According to HSE06 on r2SCAN geometries, an In atom (neighbours O at 2.11, 2.14, 2.31, 2.41 and 2.57 Å; nearest metal Zn at 3.01 Å; 1.86 Å from the defect) with the most spin in its sphere at an O vacancy (charge +1; the missing O was bonded to 2 In, 1 Ga and 1 Zn; nearest metals In at 1.9 Å, Zn at 2.2 Å, In at 2.4 Å, Ga at 2.6 Å and Ga at 3.7 Å) in non-crystalline In–Ga–Zn oxide with [In]:[Ga]:[Zn] = 2:3:1 (remark: not checked against measurements; a learned potential made the glass; it may ionize in a larger cell; this method's Ga and In couplings were 30 to 70% too small in two measured radicals; the isotropic part lacks core polarization; this form is never the stable one in HSE06) has an isotropic ¹¹⁵In hyperfine coupling of 6372 MHz, a principal ¹¹⁵In hyperfine value (smallest in size) of 6293 MHz, a principal ¹¹⁵In hyperfine value (middle in size) of 6295 MHz and a principal ¹¹⁵In hyperfine value (largest in size) of 6527 MHz.
According to transition-state theory on optB88-vdW//r2SCAN+rVV10, RuO4 adsorbed on a full inhibitor layer of butanoic acid (bound by nPrCOOH + OH* → C4H7O2* + H2O; 3.4 per nm²), less one molecule per cell, on amorphous SiO2 with 4.1 OH per nm² (1.45 nm² cell) (remark: not checked against measurements; one patch of a glass that a learned potential made; the slab has a lower form; with estimated vibrations) has a Arrhenius activation energy of molecular desorption (250 °C) of 0.46 eV, a log10 of the rate constant of molecular desorption in s⁻¹ (150 °C) of 9.9, a log10 of the rate constant of molecular desorption in s⁻¹ (250 °C) of 10.9 and a log10 of the rate constant of molecular desorption in s⁻¹ (350 °C) of 11.6.
According to r2SCAN with spin–orbit coupling, AuBe₅ (space group F4̄3m, cubic) (geometry optimized at the r²SCAN level) has a ballistic conductance per area (across the (001) plane) of 0.565 ×10¹⁵ S/m², a ballistic conductance per area (across the (110) plane) of 0.553 ×10¹⁵ S/m² and a ballistic conductance per area (across the (111) plane) of 0.550 ×10¹⁵ S/m².
According to rev-vdW-DF2, substitutional Pt at the Co site 4.3 Å below the Co/Si-terminated CoSi(100) surface (remark: this method missed its lab check on pure metals; the clean slab may be magnetic) has a substitution energy (Pt taken from solid Pt, Co returned to ferromagnetic solid Co) of 0.62 eV.